{"formula": "AlB3N4", "sg": "Imm2, no. 44", "case": "pressurized to 3 GPa", "xc": "rVV10", "lattice constant a [Å]": 2.643, "lattice constant b [Å]": 12.32, "lattice constant c [Å]": 4.711, "density [g/cm³]": 2.499, "mean distance to the nearest neighbour [Å]": 1.501}
{"formula": "klockmannite CuSe", "sg": "P6_3/mmc, no. 194", "case": "-0.8% (0001) biaxial strain", "xc": "PET-OMat-S (machine-learned potential)", "energy relative to the unstrained cell [meV/atom]": 1.520, "mean in-plane stress, positive in tension [GPa]": -1.528}
{"formula": "Sr2TiSnO6", "sg": "P4/mmm, no. 123", "xc": "DFT (r2SCAN)", "remark": "doubtful", "hole mass (harmonic mean over directions) [m_e]": 1.139}
{"formula": "Pt3NiAl4", "sg": "R3, no. 146", "case": "+0.5% (0001) biaxial strain", "xc": "DFT (PBEsol)", "calculated band gap [eV]": 0.00}
{"formula": "Nb2Mo2Se5Te3", "sg": "Pm, no. 6", "xc": "PBE+D3(BJ)", "volume [Å³/atom]": 22.0}
{"formula": "GaAl2Sb3", "sg": "Imm2, no. 44", "xc": "PET-OMat-S (machine-learned potential)", "volume [Å³/atom]": 30.2}
{"formula": "Ta2AgCu3", "sg": "P3m1", "xc": "optB86b-vdW", "density of states within about 0.2 eV of the Fermi level [states/eV per atom]": 0.641}
{"formula": "SnO", "case": "sheet, uniaxial strain of +4% in the sheet plane, transverse to the shortest primitive vector, no Poisson relaxation", "xc": "DFT (PBEsol)", "electron affinity [eV]": 3.00}
{"formula": "VSnTe4", "case": "sheet", "xc": "DFT (PBEsol)", "energy of formation [eV/atom]": -0.14}
{"formula": "SnMgS2", "sg": "P4mm, no. 99", "xc": "DFT-LDA", "calculated smallest direct gap [eV]": 1.108}
{"formula": "GeSi11", "sg": "C2, no. 5", "case": "[100], [010] shear strain component = +2.25%", "xc": "DFT (r2SCAN)", "mean distance to the nearest neighbour [Å]": 2.349, "shortest distance from Ge to its first shell of neighbours [Å]": 2.385, "longest distance from Ge to its first shell of neighbours [Å]": 2.408}
{"formula": "Cs2Ti6V2O17", "sg": "C2/m", "xc": "PBE+U", "energy of formation [eV/atom]": -3.12}
{"formula": "rock-salt MgSe", "sg": "Fm-3m", "xc": "DFT (PBEsol)", "calculated band gap [eV]": 1.77, "measured": "MgSe (zinc blende, F-43m): band gap 4.05 eV (300 K)"}
{"formula": "ordered W0.5Mo0.5Al5", "sg": "P312, no. 149", "case": "+2% (0001) biaxial strain", "xc": "DFT (PBE)", "density of states within about 0.4 eV of the Fermi level [states/eV per atom]": 0.206}
{"formula": "Ni4AgCuSn2", "sg": "R-3m, no. 166", "case": "+0.8% (0001) biaxial strain", "xc": "PET-OMat-S (machine-learned potential)", "volume [Å³/atom]": 14.2}
{"formula": "PtCo6CuAl8", "sg": "Pmmm, no. 47", "xc": "DFT-LDA", "volume [Å³/atom]": 11.6}
{"formula": "VWS4", "sg": "P-6m2, no. 187", "xc": "MS2", "net moment [μB/atom]": 0.15}
{"formula": "rutile GeO2", "sg": "P4_2/mnm, no. 136", "case": "-1% (001) biaxial strain", "xc": "DFT (PBE)", "energy relative to the unstrained cell [meV/atom]": 2.290, "mean in-plane stress, positive in tension [GPa]": -3.527}
{"formula": "rock-salt NbC", "xc": "WC", "density of states within about 0.2 eV of the Fermi level [states/eV per atom]": 0.362, "mean Fermi velocity [10⁵ m/s]": 8.119, "shear modulus (Hill average) [GPa]": 214.4, "Young's modulus (Hill average) [GPa]": 525.1, "elastic constant C11 [GPa]": 706.7, "elastic constant C12 [GPa]": 123.4, "measured": "shear modulus 188 GPa (B1, 300 K), Young's modulus 580 GPa, C11 620 GPa (rock salt, single crystal), C12 200 GPa (rock salt, single crystal)"}
{"formula": "NaCuH2Se2", "sg": "C2, no. 5", "xc": "DFT (PBEsol)", "mean electron mass [m_e]": 0.41}
{"formula": "ordered ZnS0.5Se0.5", "sg": "P-4m2, no. 115", "xc": "HSE06@PBE", "calculated band gap [eV]": 2.68}
{"formula": "In2AlTe2S2", "sg": "P3m1, no. 156", "xc": "optB88-vdW", "remark": "doubtful: it includes the strain energy of another functional's geometry", "energy of formation [eV/atom]": -0.48}
{"formula": "Zr5CN4", "sg": "I4/m, no. 87", "xc": "PET-OMat-S (machine-learned potential)", "volume [Å³/atom]": 12.3}
{"formula": "ZrSiC2", "sg": "P6_3mc, no. 186", "case": "-1% (10-10) biaxial strain", "xc": "DFT (PBEsol)", "remark": "doubtful: the k-points may have missed a band edge, or a crossing of bands", "mean electron mass [m_e]": 0.22}